Calculated properties

r²SCAN+rVV10 predicts that tetragonal TlHoTe4 in P4/nbm, No. 125 has an energy of the cheapest swap of two unlike atoms of 1.78 eV. r²SCAN predicts that hexagonal Cu2Si in P-62m, No. 189 has an energy of the cheapest swap of two unlike atoms of 0.49 eV. r²SCAN+rVV10 predicts that orthorhombic Cs2AgNbSe4 in Fddd, No. 70 (remark: another defect is cheaper) has an energy of the cheapest swap of two unlike atoms of 2.37 eV. r²SCAN predicts that tetragonal Ni12CuGe3 in P4/mmm, No. 123 has an energy of the cheapest swap of two unlike atoms of -0.03 eV. r²SCAN gives orthorhombic Mn3Al2B2 in Cmmm, No. 65 an energy of the cheapest swap of two unlike atoms of 1.27 eV. r²SCAN predicts that MnAs3 in Im-3 has an energy of the cheapest swap of two unlike atoms of 1.80 eV. r²SCAN predicts that monoclinic PdRh2Se4 in C2/m, No. 12 (elements: metals) has an energy of the cheapest swap of two unlike atoms of 0.16 eV. r²SCAN+rVV10 gives AgIn3Sb2Te2 in P-4m2 an energy of the cheapest swap of two unlike atoms of 0.48 eV. HSE06 predicts that monoclinic Ba2Cu2HfS5 in C2/m, No. 12 has an energy of the cheapest swap of two unlike atoms of 1.49 eV. r²SCAN predicts that triclinic Y2Ge3 in P-1, No. 2 (remark: another defect is cheaper) has an energy of the cheapest swap of two unlike atoms of 2.65 eV. r²SCAN+rVV10 gives monoclinic Cd2Sn2BiP3 in C2, No. 5 an energy of the cheapest swap of two unlike atoms of 0.75 eV. r²SCAN gives rhombohedral InGeSe in R-3m, No. 166 an energy of the cheapest swap of two unlike atoms of 1.20 eV. r²SCAN predicts that monoclinic CdRuTe4 in P2/m, No. 10 (elements: metals) has an energy of the cheapest swap of two unlike atoms of 0.76 eV. r²SCAN+rVV10 gives monoclinic TlEr3Te2 in C2/m, No. 12 (elements: metals) an energy of the cheapest swap of two unlike atoms of 0.28 eV. r²SCAN gives cubic Gd3Ni6Ga2 in Im-3m, No. 229 an energy of the cheapest swap of two unlike atoms of 1.08 eV. r²SCAN gives orthorhombic NaBaMn4As4 in Cmmm, No. 65 an energy of the cheapest swap of two unlike atoms of 0.14 eV. r²SCAN predicts that monoclinic Cr3Ir7 in P2_1/m, No. 11 (elements: metals) has an energy of the cheapest swap of two unlike atoms of -0.17 eV. HSE06 predicts that tetragonal Li2SrGeS4 in I-42m, No. 121 has an energy of the cheapest swap of two unlike atoms of 1.52 eV. r²SCAN gives trigonal YbZn2As2 in P-3m1, No. 164 an energy of the cheapest swap of two unlike atoms of 2.32 eV. r²SCAN gives orthorhombic Ca3Ga4 in Immm, No. 71 an energy of the cheapest swap of two unlike atoms of 2.22 eV. r²SCAN+rVV10 gives monoclinic Ag2HgSiSe3S in Cm, No. 8 an energy of the cheapest swap of two unlike atoms of 0.08 eV. r²SCAN gives orthorhombic WNi3 in Pmmn, No. 59 an energy of the cheapest swap of two unlike atoms of 1.61 eV. r²SCAN gives cubic Pa3Si in Pm-3m, No. 221 an energy of the cheapest swap of two unlike atoms of 1.04 eV. GGA-PBEsol predicts that orthorhombic Lu2Ni2Al in Immm, No. 71 (elements: metals) has an energy of the cheapest swap of two unlike atoms of 1.10 eV. r²SCAN predicts that hexagonal LaMg2Cu9 in P6_3/mmc, No. 194 has an energy of the cheapest swap of two unlike atoms of 0.99 eV. GGA-PBEsol gives cubic ZrNi4In in F-43m, No. 216 (elements: metals) an energy of the cheapest swap of two unlike atoms of 1.06 eV. r²SCAN gives A15 V3Au an energy of the cheapest swap of two unlike atoms of 0.50 eV. r²SCAN gives SrAl2Ge2 in P-3m1 (elements: metals) an energy of the cheapest swap of two unlike atoms of 2.22 eV. r²SCAN gives Fe5Pd7 in C2/m an energy of the cheapest swap of two unlike atoms of -0.05 eV. r²SCAN+rVV10 predicts that monoclinic La4AgTe3 in P2/c, No. 13 has an energy of the cheapest swap of two unlike atoms of 0.04 eV. r²SCAN predicts that KCuZrSe3 in Cmcm has an energy of the cheapest swap of two unlike atoms of 2.03 eV. r²SCAN predicts that orthorhombic Cu2ZnGeSe2S2 in Pmn2_1, No. 31 has an energy of the cheapest swap of two unlike atoms of 0.18 eV.